PBE+D3(BJ) predicts that Cs5RbF6 (space group P-3m1) has a mean electron effective mass of 0.66 electron masses. DFT-LDA predicts that YAgS2O8 (space group Amm2) (remark: doubtful) has a mean electron effective mass of 0.51 electron masses. GGA-PBE gives In4PbI6 (space group Pbam) a mean electron effective mass of 0.36 electron masses. PBE+U gives HfZrO4 (space group Pc) a mean electron effective mass of 1.41 electron masses. DFT-LDA predicts that TaVO5 (space group Pmm2) (+1.5% shear strain between [010] and [001]) has a mean electron effective mass of 2.04 electron masses. GGA-PBEsol gives TeSe2 (space group P43212) (+2% (110) biaxial strain, out-of-plane dimension fixed) a mean electron effective mass of 0.27 electron masses. PBE+rVV10L predicts that LiAsO2 (space group P3m1) has a mean electron effective mass of 1.06 electron masses. GGA-PBE predicts that Ga2SeS (space group Pmn21) has a mean electron effective mass of 0.36 electron masses. r2SCAN+D3(BJ) predicts that Cs2SnClI5 (space group I4mm) has a mean electron effective mass of 0.33 electron masses. AM05 predicts that ZrS2 (space group I-42d) has a mean electron effective mass of 0.93 electron masses. LDA+U gives Cs2NaBiF6 (space group Fm-3m) a mean electron effective mass of 1.28 electron masses. GGA-PBE gives InGaO3 (space group R3c) (ε_biax = +1.5% in the (11-20) plane) a mean electron effective mass of 0.16 electron masses. rSCAN gives MgSiN2 (space group R3m) (+3% (0001) biaxial strain, out-of-plane dimension fixed) a mean electron effective mass of 0.26 electron masses. r²SCAN gives a freestanding sheet of MoSeTe (both in-plane lattice constants changed by +3.6%) a mean electron effective mass of 0.46 electron masses. revTPSS gives SnHfSi2O8 (space group P3m1) a mean electron effective mass of 1.09 electron masses. PBE+D4 predicts that Zn5S4Se (space group R3m) (at 6 GPa) has a mean electron effective mass of 0.18 electron masses.